DFT results

1. Bi2MnMgS4Br2 [#12], (110)-oriented surface, 11.1 Å thin film: HSE06 hybrid DFT (remark: not the ground state) average nearest-neighbor distance 2.540 Å, z_max − z_min of the slab's atomic positions 10.22 Å, closest atom–atom distance 2.475 Å